formula & symmetry & system & functional & calculated smallest direct gap [eV] & measured \\
\hline
rutile GeO$_2$ & - & +0.75% biaxial strain in the (110) plane & SCAN & 1.532 & unstrained GeO2 (rutile, P42/mnm): optical gap 5.35 eV (direct-allowed transition) \\
AlAs & P63mc & on the lattice of AlP & PBEsol+D3 & 2.275 & unstrained AlAs (F-43m): smallest direct gap 3.02 eV \\
AlGaB4N6 & Pm & -3% biaxial strain in the (001) plane & DFT-PBEsol & 2.199 & - \\
tetragonal TiPbO$_3$ & P4mm & -1.6% biaxial strain in the (110) plane & GW (G₀W₀@PBE) & 3.762 & - \\